DFT results

HSE06+SOC run on Ge/Si0.3125Ge0.6875 heterojunction on Si0.1875Ge0.8125(001) finished: conduction band offset E_c(Si0.3125Ge0.6875) − E_c(Ge) = -0.120 eV, valence band offset E_v(Ge) − E_v(Si0.3125Ge0.6875) = 0.274 eV, calculated E_g(Ge) = 0.710 eV, calculated E_g(Si0.3125Ge0.6875) = 0.863 eV
r2SCAN+rVV10 with HSE06 band edges run on BeO(11-20)/Sr4As2O(101) stack, fit 2 finished: valence band offset E_v(BeO) − E_v(Sr4As2O) = -4.98 eV, conduction band offset E_c(BeO) − E_c(Sr4As2O) = 2.87 eV
a dielectric-dependent hybrid+SOC run on LaScO3/CaSnO3 heterojunction on LaScO3(001) (remark: this method failed a lab check: barrier for electrons) finished: conduction band offset E_c(CaSnO3) − E_c(LaScO3) = -2.33 eV
r2SCAN+rVV10 with HSE06 band edges run on SnO2(101)/CuBS2(103) stack finished: valence band offset E_v(SnO2) − E_v(CuBS2) = -2.44 eV, conduction band offset E_c(SnO2) − E_c(CuBS2) = -2.32 eV
r2SCAN+rVV10 with HSE06 band edges run on Ru5Si3(010)/cubic ZnS(100) contact (remark: this method failed a lab check: a barrier's change between two metals on one substrate) finished: n-SBH = 1.63 eV, p-SBH = 1.78 eV
r²SCAN run on cubic Sc3InO (space group Pm-3m, no. 221) finished: E_f = -1.61 eV per atom
r2SCAN+rVV10 with HSE06 band edges run on MgF2(110)/In6WO12(12-3-1) stack finished: valence band offset E_v(MgF2) − E_v(In6WO12) = -2.93 eV, conduction band offset E_c(MgF2) − E_c(In6WO12) = 2.98 eV
r2SCAN+rVV10 with HSE06 band edges run on SrS(100)/Cu2ZnGeTe4(001) stack finished: valence band offset E_v(SrS) − E_v(Cu2ZnGeTe4) = -1.25 eV, conduction band offset E_c(SrS) − E_c(Cu2ZnGeTe4) = 1.77 eV
r2SCAN+rVV10 run on film of Pt(100) on SrBi2Ta2O9(100) finished: shortest nearest-neighbor distance across the interface = 2.01 Å, interface dipole barrier = -0.578 eV
r²SCAN run on tetragonal Ni3CuBe2Zn (space group I4mm, no. 107) finished: magnetization M = 0.00 μB per atom
r2SCAN+rVV10 with HSE06 band edges run on Pd2B(010)/MgSb2O6(100) contact (remark: this method failed a lab check: a barrier's change between two metals on one substrate) finished: n-SBH = 0.107 eV, p-SBH = 3.17 eV
r2SCAN+rVV10 run on film of α-W(110) on PdGe(101), fit 2 finished: separation work = 3.76 J m-2, shortest nearest-neighbor distance across the interface = 2.45 Å, contact potential difference = 0.145 eV